Simulation summary

We ran PBE0 on ordered CuIn0.5Ga0.5O2 (P-3m1) ((0001) biaxial strain, ε = -1.2%) and found that its calculated energy gap is 2.47 eV.
Experiment gives Mg0.5Zn0.5O (alloy) a band gap of 4.5 eV (film, metastable solid solution). We ran PBE+D3(BJ) on ordered Mg0.5Zn0.5O (R-3m) (uniaxial strain ∥ [0001]: +4.5%, transverse dimensions constant) and found that its calculated energy gap is 2.06 eV.